DFT results

When an O atom (bonded to 2 In and 1 Ga; 2.01 Å from the defect) at interstitial H (charge +1; as a hydroxyl; nearest metals Ga at 2.4 Å, Zn at 2.4 Å, In at 3.1 Å, Ga at 3.3 Å and Ga at 3.3 Å) in low-density amorphous InGaZnO4 (5.24 g/cm³) is calculated with r2SCAN (remark: not checked against measurements; a learned potential made the glass; without the cell's charged background, about 0.2 eV higher per unit of positive charge; with the core hole its sign may differ), the initial-state O 1s core-level binding energy shift relative to the O average in the defect-free film is -0.07 eV and the O 1s binding energy shift without final-state effects, relative to the same atom in the absence of the defect is 0.30 eV.